{"compound": "fluorine interstitial defect in a-In-Zn-O, In/Zn = 1/3", "system": "site where it relaxes to a fluoride ion in the -1 charge state, d(F–Zn) = 2.03, 2.09, 2.26 Å, E_F = E_C, μ_F = ½E(F2)", "method": "HSE06", "remark": "a learned potential made the glass; not checked against measurements; one site in one model", "formation energy of the defect in the -1 charge state [eV]": -3.01}
{"compound": "amorphous SiO2 with 4.1×10¹⁴ OH/cm²", "system": "reaction O-[C4H12NSi]* + Ta(NMe2)5 → O-Ta(NMe2)4* + [C4H12NSi]NMe2 (Ta(NMe2)5 = pentakis(dimethylamido)tantalum) at a full inhibitor layer of bis(dimethylamino)dimethylsilane (bound by SiMe2(NMe2)2 + H* → SiC4H12N* + C2H7N; 2.1 per nm²), less one molecule per cell,, supercell area of 1.45 nm²", "method": "rev-vdW-DF2//r2SCAN+rVV10", "remark": "not checked against measurements; one patch of a glass that a learned potential made; the reference layer relaxed to a lower form; the slab has a lower form", "reaction energy from the separated reactants to the adsorbed products [eV]": 0.38, "net reaction energy with reactants and products at infinite separation [eV]": 0.04}
{"compound": "sublimation Ga2(NHtBu)2H4(s) → Ga2(NHtBu)2H4(g)", "system": "molecular crystal, space group Pccn, 4 formula units per primitive cell", "method": "r2SCAN-D4//rev-vdW-DF2", "remark": "the same calculation in rev-vdW-DF2 missed its lab check on differences between like compounds", "static sublimation energy without vibrational contributions [kJ/mol]": 88.5, "ΔH_subl at 298 K (est., static energy less 2RT) [kJ/mol]": 83.5, "D4 dispersion contribution to the static sublimation energy [kJ/mol]": 55.0}
{"compound": "monoclinic (P21/c) Hf0.5Zr0.5O2 with Sc on 6.25% of the cation sites and W on 3.12% of the cation sites", "system": "stress-free, one quasi-random Zr15Hf14Sc2WO64 cell", "method": "HSE06", "remark": "not checked against measurements", "calculated electronic band gap (counting any defect levels) [eV]": 3.96}